crystal	functional	remark	energy of the defect at the boundary minus that of the same defect in bulk NiAl [eV]
diffusion of the pair of substitutional Ta and a vacancy on Ni sites along the Σ5 (310)[001] symmetric tilt grain boundary in CsCl-type NiAl	RPBE	not checked against measurements	-1.85